DFT results

Within PBE, ZrTiS4 (P4/nbm) (started as Pban) is found to have an E − E(P4/nbm) of 0.000 meV atom⁻¹.
KLaTi2O6 (Amm2) was studied in PBEsol, where its average electron effective mass equals 0.97 mₑ.
GaInO3 (R3c) was studied in GLLB-SC, where its calculated lowest direct bandgap equals 3.379 eV. In experiments on GaInO3 (β-Ga2O3 type, C2/m), the band gap is 3.3 eV (approximate).
Within PBE, FeSi2 (P4/mmm) (+0.75% uniaxial strain along [100]) (remark: without LO-TO splitting) is found to have a highest phonon wavenumber at q = 0 (without LO–TO splitting) of 540 1/cm.